First-principles data

HSE06+D3(BJ) predicts that a neutral Hf vacancy in HfTaSSe3 (P3m1) (24-atom cell, from the pure elements) (remark: doubtful: it includes the strain energy of another functional's geometry) has a formation energy E<sub>f</sub> of 8.21 eV.
HSE06 predicts that a neutral Cu vacancy (V<sub>Cu</sub>) in CuAu<sub>2</sub>Pd<sub>5</sub> (I4/mmm) (32-atom supercell, elemental reference states) (remark: doubtful: it includes the strain energy of another functional's geometry) has a formation energy E<sub>f</sub> of 1.36 eV.
HSE06 gives a neutral Ge-on-Si antisite (site 2 of 6) in Si8CGe7 (Cm) (32-atom cell, from the pure elements) (remark: doubtful: it includes the strain energy of another functional's geometry) a formation energy E<sub>f</sub> of 0.07 eV.
SevenNet-0 (machine-learned potential) gives a neutral F interstitial in In5AlAs4Sb2 (P3m1) (36-atom cell, from the pure elements) a formation energy E<sub>f</sub> of -2.60 eV.
MACE-MPA-0 (machine-learned potential) gives a neutral Cr vacancy (V<sub>Cr</sub>) in RhCr<sub>2</sub>N (P-6m2) (36-atom supercell, elemental reference states) a formation energy E<sub>f</sub> of 1.43 eV.
PBEsol predicts that a neutral S vacancy (V<sub>S</sub>) (site 2 of 3) in ordered ZnS<sub>0.5</sub>Se<sub>0.5</sub> (Pm) (24-atom supercell, elemental reference states) has a formation energy E<sub>f</sub> of 3.79 eV.
r²SCAN predicts that a neutral O vacancy (V<sub>O</sub>) (next to 1 Al, 1 Ga and 2 Mg) in ordered MgGa<sub>1.5</sub>Al<sub>0.5</sub>O<sub>4</sub> (C2/m) (28-atom supercell, elemental reference states) has a formation energy E<sub>f</sub> of 5.52 eV.
r2SCAN+rVV10 gives a neutral As-on-Mn antisite in ZnMnAsO (P4/nmm) (32-atom cell, from the pure elements) (remark: doubtful: it includes the strain energy of another functional's geometry) a formation energy E<sub>f</sub> of 3.26 eV.
SevenNet-0 (machine-learned potential) gives a neutral Ni vacancy (site 2 of 3) in Ir2Co5Ni3 (Cm) (30-atom cell, from the pure elements) a formation energy E<sub>f</sub> of 1.29 eV.
r²SCAN gives a neutral Cr vacancy (V<sub>Cr</sub>) in Cr<sub>4</sub>TaSc (F-43m) (24-atom supercell, elemental reference states) a formation energy E<sub>f</sub> of 3.50 eV.
PET-OMAD-S (machine-learned potential) predicts that a neutral Au vacancy (V<sub>Au</sub>) (14-fold site) in Au<sub>3</sub>Ca<sub>4</sub>Sb (I4/mmm) (32-atom supercell, elemental reference states) has a formation energy E<sub>f</sub> of 0.87 eV.
MS2 gives a neutral Ge vacancy (site 1 of 7) in Ge7Si5 (Pm) (24-atom cell, Ge-rich) (remark: doubtful: it includes the strain energy of another functional's geometry) a formation energy E<sub>f</sub> of 3.20 eV.
MACE-MPA-0 (machine-learned potential) predicts that a neutral Pd interstitial in Sr3Pd4Sb4 (Immm) (33-atom cell, from the pure elements) has a formation energy E<sub>f</sub> of -0.11 eV.
MACE-MPA-0 (machine-learned potential) predicts that neutral Sn on the Au site (Sn<sub>Au</sub>) (site 3 of 4) in SnAg<sub>2</sub>Au<sub>9</sub> (P4/mmm) (24-atom supercell, elemental reference states) has a formation energy E<sub>f</sub> of -0.13 eV.
PBEsol predicts that a neutral Ge vacancy (V<sub>Ge</sub>) (site 4 of 9) in Sn<sub>3</sub>Ge<sub>9</sub>Si<sub>2</sub> (P1) (28-atom supercell, elemental reference states) has a formation energy E<sub>f</sub> of 1.85 eV.
PBEsol predicts that a neutral Al vacancy (V<sub>Al</sub>) in AlFeSi (I4mm) (27-atom supercell, elemental reference states) has a formation energy E<sub>f</sub> of 0.51 eV.